| compound | symmetry | theory | remark | mixing energy relative to Ti₃VO₈ and Hf₃VO₈ in the C222 structure [meV per atom] |
|---|---|---|---|---|
| Hf₂TiVO₈ (hafnium titanium vanadium oxide) | C222 | GGA-PBEsol | doubtful: the cell and its end members may not have kept one structure | 11.04 |
| HfTi2VO8 | P2 | DFT-LDA | doubtful: it includes the strain energy of another functional's geometry | 8.456 |